Relaxed structures from a DFT study of Si on Al's site near the interface of Al2O3 on Si(001)

They can include metastable forms and reference structures, such as a clean host or a free molecule. Learned potentials proposed many of the starting structures, and made any amorphous part.

A periodic cell (Al54H4O93Si104), relaxed in r2SCAN:
255
Lattice="10.8885 0 0 0 10.8885 0 0.0498 0.3116 31.9149" pbc="T T T"
O 1.387 4.173 0.081
O 3.935 7.028 0.133
O 9.454 1.511 0.182
Si 8.18 2.519 0.516
Si 0.191 5.249 0.527
Si 5.058 5.893 0.543
Si 5.966 10.378 0.481
Si 10.608 0.46 0.627
Si 2.498 3.12 0.712
Si 7.692 8.713 0.658
Si 2.927 8.128 0.827
Si 9.442 4.128 1.807
Si 9.495 9.639 1.844
Si 6.727 1.311 1.861
Si 1.307 6.844 1.913
Si 6.735 6.948 1.867
Si 1.348 1.506 1.961
Si 4.056 4.285 1.972
Si 4.241 9.633 1.975
Si 2.769 0.11 3.225
Si 5.418 2.791 3.189
Si 8.142 5.551 3.159
Si 10.853 8.259 3.205
Si 8.166 0.103 3.294
Si 10.807 2.846 3.285
Si 2.672 5.57 3.355
Si 5.479 8.253 3.38
Si 6.796 4.175 4.547
Si 4.066 1.489 4.62
Si 9.485 6.91 4.58
Si 1.361 9.628 4.558
Si 9.504 1.47 4.656
Si 1.309 4.184 4.657
Si 4.058 6.92 4.683
Si 6.841 9.625 4.69
Si 0.013 0.099 5.954
Si 5.44 0.126 5.987
Si 2.694 2.825 5.991
Si 8.14 2.851 5.976
Si 5.446 5.527 5.959
Si 10.854 5.574 5.982
Si 2.696 8.297 5.989
Si 8.182 8.254 6.018
Si 4.076 4.191 7.326
Si 9.507 4.204 7.346
Si 1.346 6.929 7.349
Si 6.796 6.89 7.349
Si 4.069 9.646 7.346
Si 9.555 9.638 7.339
Si 1.348 1.453 7.353
Si 6.798 1.488 7.357
Si 2.711 0.103 8.717
Si 8.188 0.115 8.694
Si 10.869 2.828 8.701
Si 5.43 2.855 8.702
Si 2.731 5.56 8.689
Si 8.165 5.557 8.72
Si 5.437 8.273 8.698
Si 10.897 8.298 8.715
Si 4.078 1.479 10.043
Si 1.359 4.198 10.04
Si 6.823 9.637 10.048
Si 9.524 1.472 10.1
Si 6.805 4.197 10.075
Si 4.091 6.907 10.078
Si 9.526 6.951 10.059
Si 1.354 9.64 10.104
Si 5.482 0.15 11.377
Si 2.706 2.818 11.394
Si 10.896 5.588 11.381
Si 2.723 8.264 11.435
Si 8.174 8.293 11.447
Si 8.136 2.827 11.453
Si 5.499 5.583 11.451
Si 10.88 10.998 11.486
Si 4.128 4.146 12.701
Si 9.504 4.263 12.72
Si 4.145 9.661 12.689
Si 1.37 1.489 12.821
Si 1.346 6.905 12.798
Si 6.794 1.453 12.854
Si 6.868 6.94 12.867
Si 9.485 9.652 12.866
Si 2.796 5.493 14.017
Si 10.814 2.917 14.068
Si 5.498 8.401 14.119
Si 2.82 10.964 14.083
Si 5.416 2.836 14.181
Si 8.243 5.548 14.241
Si 10.847 8.254 14.185
Si 8.12 11.008 14.296
Si 4.121 6.949 15.273
Si 1.417 4.168 15.373
Si 1.401 9.651 15.4
Si 9.474 1.634 15.537
Si 6.795 4.173 15.549
Si 4.074 1.446 15.58
Si 9.57 6.918 15.702
Si 6.737 9.656 15.745
Si 0.433 0.588 16.451
Si 2.136 2.266 16.589
Si 2.651 8.114 16.636
Si 5.663 5.887 16.658
Si 0.499 5.785 16.764
Si 7.936 2.716 17.05
Si 5.57 0.414 17.123
Si 7.955 8.077 17.054
O 1.557 6.991 17.213
O 6.833 6.873 17.334
O 6.952 1.366 17.535
H 4.855 5.351 17.771
O 3.598 8.706 17.795
H 0.121 0.33 17.888
O 0.415 5.01 18.207
O 2.185 2.349 18.259
O 8.522 8.74 18.416
O 8.28 3.347 18.476
O 5.17 0.377 18.765
Al 1.635 0.858 19.308
Al 1.066 3.629 19.263
O 1.561 10.031 19.278
Al 7.032 0.894 19.419
Al 3.76 8.29 19.459
O 8.801 0.629 19.626
O 2.516 4.681 19.578
O 5.467 7.655 19.582
Al 1.188 6.069 19.711
O 0.376 2.05 19.763
O 5.451 4.726 19.824
O 7.958 5.636 19.845
Al 8.684 9.652 19.939
Al 6.297 6.19 19.977
O 2.286 7.481 20.017
Al 7.643 3.794 20.142
O 10.724 7.24 20.069
O 6.595 2.308 20.324
O 6.933 10.171 20.314
Al 0.899 8.796 20.35
Al 4.446 0.206 20.454
O 2.891 1.036 20.569
Al 3.927 4.444 20.551
O 0.296 4.717 20.568
Al 9.839 1.603 20.675
Al 9.156 6.659 20.679
O 4.311 9.396 20.74
O 10.229 9.681 20.81
Al 6.066 8.716 20.982
O 8.151 8.145 21.094
O 9.092 3.156 21.168
O 4.15 3.049 21.602
O 6.164 6.67 21.747
O 5.262 0.737 21.944
O 6.949 4.086 22.04
O 3.447 5.506 21.998
O 10.578 0.961 22.148
Al 2.825 1.954 22.078
Al 5.868 2.513 22.062
Al 10.468 4.495 22.135
O 1.43 9.225 22.109
O 9.112 5.73 22.219
O 1.535 3.182 22.371
Al 10.701 10.044 22.541
Al 4.714 6.469 22.709
O 6.319 9.169 22.747
O 7.396 1.709 22.911
Al 8.261 8.502 22.892
Al 6.736 10.965 22.93
Al 8.347 3.16 22.957
Al 2.214 4.689 22.993
O 0.763 5.651 23.041
Al 7.273 5.615 23.075
O 4.067 7.962 23.237
O 10.052 8.338 23.204
O 8.476 10.283 23.254
O 2.109 1.042 23.401
O 10.096 3.249 23.45
Al 2.502 8.733 23.37
Al 0.463 1.933 23.492
O 5.256 2.712 23.934
O 5.535 5.572 23.94
Al 0.082 7.027 23.948
O 7.711 7.194 23.954
O 7.976 4.386 24.288
Al 5.036 9.196 24.259
O 0.062 10.719 24.34
O 3 4.125 24.459
O 5.789 10.839 24.506
O 1.568 7.816 24.571
O 3.256 9.811 24.582
Al 4.797 4.213 24.677
Al 9.259 10.575 24.852
Al 2.07 0.287 25.066
Al 5.013 1.396 25.06
O 10.306 6.207 25.341
O 0.82 2.181 25.499
Al 8.944 5.077 25.549
O 3.348 1.505 25.611
Al 7.411 7.715 25.628
O 5.719 8.277 25.637
O 8.354 9.295 25.697
O 8.901 1.125 25.904
Al 2.367 3.098 25.881
Al 2.062 8.332 26.239
O 4.687 4.38 26.438
O 7.829 6.141 26.419
O 5.925 1.987 26.469
O 1.599 10.089 26.535
O 10.064 4.127 26.563
O 2.011 4.888 26.686
Al 10.038 2.361 26.801
O 3.541 7.426 26.798
Al 0.357 5.646 26.856
Al 7.489 1.456 27.005
Al 3.66 5.699 27.137
O 0.841 7.418 27.149
Al 5.241 8.107 27.432
Al 8.196 9.646 27.456
O 2.978 2.898 27.646
Al 4.958 2.927 27.664
O 7.242 8.229 27.708
O 9.911 9.703 27.718
O 8.357 2.632 27.879
Al 0.653 10.59 27.985
O 10.838 1.404 28.129
O 7.171 10.958 28.051
O 5.674 6.477 28.202
Al 7.683 6.538 28.166
Al 10.638 8.142 28.315
O 4.806 9.486 28.327
O 0.507 5.186 28.627
O 9.461 6.947 28.584
Al 2.002 4.272 28.665
O 4.639 1.455 28.788
O 5.976 3.751 28.835
O 3.515 5.185 28.872
Al 2.918 1.702 28.96
Al 5.558 10.821 29.073
O 2.119 11.098 29.052
O 8.056 5.228 29.292
O 0.716 9.162 29.298
Al 7.845 3.487 29.401
Al 5.253 5.258 29.427
Al 9.885 5.352 29.626
O 1.703 2.83 29.712
Al 10.925 2.169 29.815
O 9.797 3.489 29.865
Al 1.501 10.181 30.421
O 5.753 10.846 30.802
O 0.355 0.625 30.933
O 7.449 3.038 31.047
O 5.578 5.575 31.062
O 10.426 6.112 31.108
H 8.124 8.63 31.178
H 3.33 2.768 31.535
O 2.307 9.438 31.664

A periodic cell (Al107H8O186Si209, charge +1), relaxed in HSE06:
510
Lattice="10.8885 10.8885 0 -10.8885 10.8885 0 0.0498 0.3116 31.9149" pbc="T T T"
O 1.41 4.24 0.089
O 4.008 7.084 0.123
O 1.438 15.119 0.086
O -1.463 1.62 0.165
O -6.954 7.127 0.152
Si 5.981 10.474 0.447
Si 0.209 5.31 0.501
Si 5.12 5.952 0.531
Si -4.924 10.428 0.504
Si -2.516 13.463 0.548
Si -0.319 0.547 0.601
Si -5.846 5.984 0.575
Si 7.705 8.807 0.643
Si 8.225 13.552 0.616
Si 0.252 16.187 0.568
Si 2.512 3.17 0.68
Si 3.021 8.25 0.721
Si -3.188 8.783 0.668
Si -0.197 11.341 0.698
Si -7.958 8.224 0.847
Si 2.554 14.077 0.751
Si 1.35 6.968 1.797
Si 6.786 7.015 1.849
Si 9.494 9.728 1.846
Si -4.034 12.228 1.833
Si 1.352 1.563 1.928
Si -1.386 4.233 1.866
Si 4.104 4.325 1.921
Si -4.143 7.02 1.877
Si -1.417 9.714 1.893
Si 6.741 12.285 1.855
Si -1.35 15.069 1.872
Si 1.334 17.81 1.935
Si -6.63 9.697 2.009
Si 4.295 9.695 1.972
Si 1.408 12.448 1.998
Si 4.064 15.27 2.024
Si -5.389 13.735 3.139
Si -2.732 5.634 3.185
Si 0.013 8.324 3.178
Si 2.828 11.045 3.245
Si -8.11 11.072 3.222
Si 5.441 13.756 3.207
Si -2.708 16.503 3.165
Si -0.025 19.23 3.204
Si -0.038 2.904 3.296
Si 2.703 5.657 3.269
Si 8.177 11.072 3.295
Si -0.02 13.765 3.338
Si -5.395 8.307 3.403
Si 5.524 8.307 3.371
Si -2.703 11.04 3.356
Si 2.682 16.539 3.398
Si -4.056 15.119 4.535
Si -4.062 4.237 4.559
Si 1.364 4.268 4.618
Si -1.36 6.984 4.571
Si 4.086 6.97 4.647
Si -9.503 9.694 4.558
Si 1.4 9.68 4.553
Si -6.77 12.446 4.58
Si 4.106 12.437 4.634
Si -1.37 17.864 4.581
Si -1.356 1.534 4.657
Si -6.808 6.985 4.714
Si -4.035 9.67 4.719
Si 6.873 9.684 4.685
Si -1.35 12.408 4.691
Si 1.345 15.131 4.692
Si 5.473 5.581 5.938
Si 0.039 0.158 5.953
Si -2.717 2.911 5.982
Si 2.746 2.899 5.954
Si -5.414 5.58 5.972
Si 0.006 5.632 5.963
Si -2.666 8.307 6.023
Si 2.733 8.341 5.975
Si 8.213 8.314 6.015
Si -8.173 8.366 6.001
Si 0.055 11.027 5.965
Si -5.433 11.077 5.987
Si 5.475 11.066 5.992
Si -2.721 13.8 5.984
Si 2.733 13.764 6.009
Si -0.011 16.523 5.993
Si 1.393 1.52 7.32
Si 4.114 4.246 7.312
Si -1.339 4.262 7.333
Si -4.054 6.94 7.346
Si 6.823 6.942 7.33
Si 1.381 6.979 7.336
Si -6.795 9.71 7.349
Si -1.298 9.686 7.343
Si 4.101 9.693 7.335
Si 9.589 9.691 7.335
Si -1.355 15.149 7.35
Si 4.113 15.128 7.337
Si -4.065 12.429 7.352
Si 1.384 12.388 7.356
Si 6.834 12.426 7.355
Si 1.374 17.873 7.352
Si 0.022 2.88 8.683
Si -2.686 5.605 8.715
Si 2.764 5.606 8.677
Si -5.419 8.326 8.688
Si 0.044 8.34 8.711
Si 5.467 8.32 8.687
Si 2.745 11.032 8.714
Si -8.153 11.055 8.709
Si -2.67 11.054 8.687
Si 8.222 11.052 8.69
Si -5.431 13.795 8.696
Si 0.011 13.764 8.697
Si 5.465 13.786 8.704
Si -2.702 16.5 8.715
Si 2.761 16.497 8.688
Si 0.035 19.237 8.715
Si 1.396 4.243 10.026
Si -4.029 9.681 10.036
Si 6.859 9.678 10.033
Si -6.78 12.418 10.034
Si 4.112 12.406 10.036
Si 1.392 15.129 10.031
Si -1.336 17.886 10.05
Si -1.324 1.52 10.082
Si -4.046 4.24 10.064
Si -6.762 6.955 10.065
Si -1.327 6.994 10.051
Si 4.124 6.951 10.063
Si -9.503 9.694 10.09
Si 1.388 9.681 10.095
Si -1.333 12.405 10.09
Si -4.056 15.133 10.064
Si -2.715 2.87 11.437
Si 2.737 2.864 11.388
Si -5.358 5.623 11.437
Si 0.042 5.625 11.368
Si 5.525 5.625 11.44
Si -8.134 8.31 11.417
Si -2.682 8.333 11.437
Si 2.756 8.301 11.424
Si 8.203 8.334 11.441
Si -5.375 11.081 11.359
Si 5.518 11.074 11.363
Si 2.738 13.744 11.387
Si -2.723 13.762 11.437
Si 0.036 16.517 11.364
Si 0.023 0.154 11.474
Si 0.023 11.038 11.474
Si -1.35 4.301 12.702
Si -6.709 9.699 12.666
Si 4.184 9.691 12.669
Si -6.732 15.079 12.692
Si 4.159 15.074 12.687
Si -1.351 15.189 12.698
Si 1.4 1.53 12.809
Si 1.378 6.94 12.784
Si -3.988 6.972 12.849
Si -1.369 9.69 12.848
Si 9.52 9.692 12.847
Si -4.066 12.386 12.83
Si 1.402 12.412 12.812
Si 6.829 12.381 12.83
Si 1.377 17.834 12.775
Si -3.991 17.861 12.852
Si 2.823 5.528 14.013
Si 2.821 16.417 13.999
Si -0.05 2.952 14.055
Si -5.364 8.431 14.095
Si 5.523 8.427 14.104
Si -8.032 11.002 14.058
Si 2.861 10.991 14.061
Si -0.049 13.841 14.052
Si -2.612 5.578 14.225
Si -0.013 8.282 14.166
Si -5.441 13.768 14.165
Si 5.451 13.761 14.162
Si -2.608 16.468 14.221
Si -0.011 19.175 14.163
Si -2.739 11.049 14.266
Si 8.151 11.044 14.271
Si -6.734 6.973 15.251
Si 4.154 6.973 15.269
Si 1.444 4.194 15.359
Si -9.443 9.674 15.361
Si 1.446 9.666 15.364
Si 1.448 15.082 15.353
Si -1.387 1.66 15.514
Si -6.788 12.376 15.55
Si -1.386 12.55 15.511
Si -4.048 15.094 15.525
Si 6.836 15.089 15.528
Si 4.113 12.363 15.551
Si -1.288 6.945 15.684
Si -4.116 9.691 15.701
Si 6.78 9.681 15.708
Si -1.281 17.831 15.678
Si 0.469 0.608 16.402
Si 0.473 11.497 16.392
Si -5.193 5.91 16.636
Si 5.707 5.91 16.644
Si 2.673 8.13 16.628
Si -8.732 13.177 16.562
Si 2.168 13.174 16.551
Si 2.681 19.025 16.611
Si 0.521 5.8 16.76
Si 0.533 16.696 16.754
Si -2.916 8.109 17.021
Si -2.925 13.622 17.031
Si 7.962 13.617 17.035
Si -2.899 18.989 17.026
Si -5.286 11.328 17.071
Si 5.615 11.314 17.083
O 1.573 7.01 17.177
O 1.578 17.911 17.153
O -4.043 6.923 17.28
O -4.025 17.8 17.3
O -3.914 12.277 17.497
O 6.987 12.263 17.503
H 0.166 0.334 17.839
H 4.925 5.356 17.765
O -7.296 8.714 17.8
O 3.588 8.716 17.811
H 0.167 11.212 17.824
H 4.914 16.253 17.763
O 2.172 2.352 18.232
O 0.443 5.028 18.209
O 2.199 13.244 18.216
O 0.462 15.935 18.207
O 8.542 8.749 18.396
O -2.385 8.756 18.4
O -2.6 3.339 18.469
O -2.602 14.224 18.471
O 5.235 11.24 18.726
O -5.681 11.273 18.711
Al 1.087 14.509 19.232
Al 1.093 3.62 19.254
O -9.389 10.033 19.308
O 1.485 10.034 19.296
Al -9.261 11.741 19.294
Al 1.633 11.74 19.272
Al -3.85 11.789 19.381
Al 7.056 11.758 19.392
Al -7.15 8.261 19.452
Al 3.745 8.268 19.463
O 2.533 4.677 19.579
O -5.458 7.598 19.628
O 5.448 7.613 19.617
O -2.094 11.493 19.595
O 8.817 11.482 19.609
O 2.524 15.543 19.605
Al 1.179 6.053 19.715
O 0.365 12.938 19.672
O 0.379 2.046 19.75
O -2.962 5.614 19.839
O -5.432 15.591 19.828
O 5.443 15.559 19.824
Al 1.185 16.922 19.75
Al -2.245 9.646 19.928
Al 8.683 9.619 19.934
O -2.937 16.49 19.869
Al -4.624 6.139 20.038
O 2.259 7.476 20.009
Al -4.594 17.049 20.025
O 2.264 18.355 20.011
Al -3.263 3.77 20.127
O -0.191 7.202 20.063
Al -3.244 14.656 20.135
O -0.17 18.084 20.109
O -3.987 10.193 20.321
O 6.95 10.151 20.323
O -4.297 13.176 20.318
O 6.605 13.157 20.308
Al 0.858 8.774 20.351
Al -6.419 11.097 20.388
Al 4.485 11.092 20.409
Al 0.875 19.658 20.362
O -7.966 11.938 20.511
O 2.935 11.927 20.483
Al -1.048 1.588 20.647
Al 3.934 4.444 20.56
O 0.335 4.682 20.581
Al -1.034 12.481 20.611
Al 3.931 15.278 20.576
O 0.295 15.55 20.568
Al -1.776 6.662 20.656
O -6.592 9.409 20.68
O 4.317 9.398 20.706
Al -1.731 17.495 20.708
O -0.73 9.6 20.818
O -0.697 20.503 20.847
Al -4.856 8.726 20.953
Al 6.053 8.715 20.971
O -1.795 3.142 21.147
O -2.828 8.119 21.072
O -2.763 18.977 21.09
O -1.807 14.002 21.158
O -6.713 13.95 21.619
O 4.166 13.887 21.635
O -4.746 6.566 21.795
O 6.148 6.612 21.786
O -5.703 11.637 21.937
O 5.276 11.591 21.928
O 3.436 5.507 22.008
O -0.24 11.801 22.013
O 6.951 14.923 22.029
O 3.442 16.338 22.011
O -0.312 0.903 22.111
Al -0.471 4.497 22.104
O 1.377 9.182 22.116
Al -7.966 12.774 22.071
Al 2.846 12.75 22.051
Al -5.016 13.388 22.056
Al 5.888 13.357 22.056
O -3.934 14.934 22.061
Al -0.418 15.289 22.138
O 1.403 20.067 22.126
O -1.795 5.731 22.192
O -1.766 16.56 22.243
O 1.605 3.106 22.352
O 1.56 13.954 22.382
Al -0.234 10.025 22.513
Al -0.21 20.88 22.56
Al 4.688 6.48 22.741
O -4.684 9.136 22.719
O 6.296 9.127 22.747
Al 4.693 17.293 22.757
Al -2.538 3.12 22.937
Al -2.676 8.439 22.878
Al 8.249 8.442 22.879
Al -4.237 10.928 22.91
Al 6.73 10.917 22.918
O 7.431 12.533 22.881
O -3.534 12.554 22.912
Al 2.189 4.659 22.953
Al -2.542 13.987 22.96
Al 2.225 15.471 22.988
Al -3.639 5.572 23.073
O 0.727 5.605 23.054
Al -3.628 16.449 23.078
O 0.768 16.435 23.051
O -6.864 7.905 23.246
O -0.894 8.29 23.202
O -0.857 19.156 23.233
Al 0.516 1.917 23.343
O 4.014 7.983 23.256
O -2.561 10.207 23.251
O 8.451 10.204 23.312
O 2.229 11.709 23.311
O -0.765 3.2 23.396
Al 2.434 8.76 23.411
O -8.76 11.853 23.371
O -0.8 14.026 23.435
Al 2.46 19.548 23.38
Al 0.456 12.658 23.494
O -3.224 7.148 23.945
Al 0.069 17.816 23.937
O -3.198 18.028 23.946
Al 0.009 6.973 23.959
O -5.637 13.597 23.968
O 5.377 13.583 23.966
O 5.523 16.422 24.007
O -5.377 16.463 23.977
O -2.891 4.367 24.239
Al -5.881 9.139 24.247
O -0.162 10.831 24.216
Al 4.999 9.181 24.288
O -2.908 15.228 24.312
O 2.978 4.129 24.433
O 3.07 14.963 24.429
O 0.032 21.558 24.356
O -5.187 10.81 24.488
O 5.783 10.804 24.505
O 1.455 7.838 24.581
O -7.69 9.704 24.649
O 1.533 18.635 24.572
Al 4.816 15.038 24.712
Al -6.123 15.097 24.683
O 3.21 9.721 24.761
Al -1.76 10.476 24.824
Al 9.245 10.444 24.901
Al -8.807 11.137 25.05
Al 2.228 11.366 25.084
Al -5.873 12.279 25.083
Al 5.192 12.305 25.125
O 1.124 12.935 25.226
O -0.571 16.989 25.349
O 0.884 2.176 25.429
O -0.556 6.032 25.403
Al -1.996 4.936 25.613
Al 7.36 7.646 25.588
Al -3.462 7.663 25.637
O -5.161 8.267 25.628
O -7.551 12.386 25.606
Al -1.952 15.915 25.578
O 5.709 8.272 25.669
O -2.307 9.034 25.694
O 3.555 12.443 25.709
Al 2.418 3.127 25.845
O 8.346 9.161 25.771
Al 2.382 14.014 25.866
O 8.941 11.877 26.015
Al 2.022 8.55 26.162
O -2.36 11.482 26.171
Al 2.097 19.215 26.2
O -3.077 6.085 26.437
O 1.45 10.3 26.42
O -6.31 15.24 26.447
O -3.071 17.015 26.44
Al -0.591 2.154 26.471
O -9.317 10.085 26.544
O -5.032 12.875 26.54
O 6.144 12.919 26.515
O 4.606 15.124 26.527
O 1.982 15.829 26.497
O -1.3 3.689 26.569
O 1.997 4.978 26.668
O 3.418 7.535 26.736
Al 0.492 5.959 26.841
O -0.966 15.094 26.827
O 3.552 18.259 26.807
Al 0.399 16.545 26.874
Al 3.522 16.515 27.112
O 0.857 18.316 27.136
Al 3.672 5.82 27.176
O 0.788 7.669 27.188
Al -3.534 12.265 27.175
Al 7.626 12.295 27.191
Al -2.661 9.773 27.34
Al -5.638 8.113 27.432
Al 5.1 8.15 27.409
Al 8.153 9.524 27.517
O -3.643 8.289 27.632
O -8.01 13.803 27.639
O 2.45 13.718 27.664
Al -6.064 13.822 27.671
Al 5.168 13.802 27.729
Al 0.437 10.881 27.763
O -1.011 20.538 27.782
O 7.178 8.135 27.893
O -0.958 9.774 27.947
O -0.097 1.375 28.041
Al -10.249 10.565 27.998
O 7.108 10.828 28.016
Al -1.184 13.86 28.029
O 5.28 6.469 28.063
Al -3.246 6.592 28.151
O -3.818 10.904 28.227
O -2.913 13.562 28.164
Al -3.043 17.429 28.16
O -5.168 6.515 28.281
O 4.718 9.525 28.331
Al -0.195 19.027 28.323
O 0.345 5.184 28.45
O -6.161 9.454 28.352
O -0.262 12.404 28.382
Al -0.294 8.2 28.521
Al 1.863 4.293 28.552
O -1.511 6.979 28.63
O 7.946 13.213 28.567
O -1.334 17.789 28.603
O 4.508 12.367 28.673
O 0.62 16.095 28.665
O -6.346 12.364 28.82
O 3.267 5.273 28.913
O 1.851 10.959 28.928
Al 2.747 12.455 28.858
O -5.238 14.762 28.95
Al 1.97 15.007 28.878
O 3.487 15.967 28.855
Al 5.523 10.841 29.048
Al -8.07 12.644 28.997
O 5.988 14.687 29.011
Al -5.427 10.789 29.122
O -8.836 11.139 29.079
O -2.86 5.157 29.222
O -2.83 16.108 29.281
O 0.741 20.043 29.321
Al 4.941 5.433 29.457
Al -3.578 14.553 29.535
Al 5.185 16.209 29.466
O 1.536 2.884 29.644
Si -3.082 3.557 29.577
Al -1.048 5.398 29.564
Al -0.938 16.274 29.65
Al -0.107 2.175 29.715
O -0.905 14.414 29.703
O -1.228 3.526 29.84
O 0.572 8.654 29.878
O 1.742 13.553 29.952
Al 0.044 12.961 30.202
Al 1.444 9.981 30.382
Al -9.443 10.225 30.45
O 5.758 10.973 30.767
O 0.248 0.66 30.89
O -5.242 10.897 30.852
O -5.283 16.571 30.998
O -0.51 6.034 31.079
O 0.434 11.336 31.062
O -3.328 14.069 31.145
O 5.523 16.538 31.091
H -2.724 8.697 31.205
H 8.166 8.721 31.174
O 7.465 14.226 31.156
O -0.463 16.984 31.152
H -7.608 13.71 31.45
O 2.657 9.611 31.489
H 3.443 13.768 31.608
O -8.624 9.54 31.718
O -1.093 12.881 31.888
